Simulation summary

rev-vdW-DF2 gives free-standing 2H-WSe$_2$ monolayer with Lu at the W site (remark: not checked against measurements) a zero-charge defect formation energy, elemental metal reservoirs hcp Lu and bcc W of -0.03 eV.